Simulation summary

We ran PBEsol on γ′-Fe$_{4}$C (FM) and found that its DOS within ~0.4 eV of E$_{F}$ is 0.973 states/eV per atom, its spin polarization near the Fermi level is -49.58 % and its largest on-site spin moment is 3.066 μB.